First-principles data

* Pt-Ag compound PtAg5 in P4/mmm, neutral missing Ag atom (v_Ag) (site 3 of 3), in the platinum-rich limit, using a cell of 24 atoms: HSE (remark: doubtful: it includes the strain energy of another functional's geometry) defect formation enthalpy ΔH_f 1.03 eV
* Hf-Zr-Ag compound HfZr4Ag in P4/mmm, (110) surface plane, 8.8 Å thick film: r²SCAN D(E) averaged from about 0.2 eV below to about 0.2 eV above E_F 1.479 states/eV per atom
* Ni-Au-In compound Ni3Au2In2 in R-3m: GGA-PBEsol E_form -0.07 eV/atom
* Cr3Ru in P4/mmm, (110) surface, 8.0 Å film: r2SCAN+rVV10 (remark: doubtful: the run may have ended in a false, metastable or unconverged electronic or spin state) total magnetic moment per atom 1.53 Bohr magnetons per atom
* lanthanum copper oxide (La2Cu2O5) in C2/m, (100) surface plane, 6.1 Å thick film: r²SCAN average nearest-neighbor distance ⟨d_NN⟩ 2.007 Å, extent of the slab's atomic coordinates along the surface normal 4.323 Å, minimum nearest-neighbour distance 1.872 Å
* Cs-Sr-Bi compound CsSrBi in P4/nmm: HSE a-axis length 5.798 Å, lattice parameter c 9.051 Å, density ρ 4.688 g cm⁻³, average nearest-neighbor distance ⟨d_NN⟩ 3.580 Å, minimum nearest-neighbour distance 3.402 Å
* HfP2O6Cl2 in P-3m1: HSE06+D3 (remark: doubtful: two programs disagree under rev-vdW-DF2) hole effective mass (harmonic mean over directions) 3.170 m_e
* In8Sn3 in C2/m, (100) surface, 15.3 Å film: GAM (remark: doubtful: the cells may differ in a second way, such as a distortion that only some of them made, so their differences needn't come from the stated change) work function 3.76 eV
* In-Sn-Bi compound In9Sn2Bi in P4/mmm, neutral native In interstitial (In_i), relative to the pure elements, supercell of 24 atoms: DFT-LDA (remark: doubtful: it includes the strain energy of another functional's geometry) defect formation enthalpy ΔH_f 0.47 eV
* LiInF3, (001) film, about 13 Å thick (on the ordered crystal's own axes), with Tl for the outermost In: HISS+SOC calculated band gap 0.00 eV
* hafnium indium nitride (Hf2InN) in R-3m, As replacing N (As_N), 1-in-7 replacement: r²SCAN D(E) averaged from about 0.4 eV below to about 0.4 eV above E_F 0.375 states/eV per atom
* LaNiGe in P4/nmm, (100) surface, 4.2 Å film: BLYP (remark: doubtful: it includes the strain energy of another functional's geometry) surface energy 0.79 J m⁻²
* zirconium ruthenium nickel silicide (Zr2Ru3NiSi3) in Amm2: HSE E_form -0.82 eV/atom
* cesium zinc tin selenide (Cs2ZnSnSe4) in I-42m: r²SCAN cell volume per atom 32.7 Å³/atom
* strontium zinc oxide (SrZnO2) in Pna2_1, H replacing O (H_O) (site 1 of 2), 1-in-16 replacement: r²SCAN (remark: doubtful: the cells may differ in a second way, such as a distortion that only some of them made, so their differences needn't come from the stated change) substitution energy 4.65 eV
* iron boride (Fe3B2) in P4/mbm, (101) surface plane, 3.8 Å thick film: GGA-PBEsol average nearest-neighbor distance ⟨d_NN⟩ 1.953 Å, extent of the slab's atomic coordinates along the surface normal 3.020 Å, minimum nearest-neighbour distance 1.749 Å